First-principles data

4H-SiC (#186), F_i–Ti_Si center, 4H polytype, charge 0, spin 1/2, on the quasi-cubic site of Si, about Cs symmetry, nucleus: F with 1 C at 1.43 Å and 1 Ti at 1.87 Å, part of the defect, 1.87 Å from the atom with the most spin / HSE06 (remark: this charge is never the stable one) / net spin on the atom (in its Voronoi cell): 0.018 electrons / net p spin on the atom (in its PAW sphere): 0.001 electrons
baddeleyite-type HfO2, W_Hf–Ba_Hf center, charge +1, spin 1/2, about C1 symmetry, nucleus: Hf with 7 O at 2.00 to 2.79 Å, 2.79 Å from the atom with the most spin / HSE06 (remark: a lower, rearranged state exists) / net spin on the atom (in its Voronoi cell): -0.010 electrons / net p spin on the atom (in its PAW sphere): -0.001 electrons / net d spin on the atom (in its PAW sphere): -0.008 electrons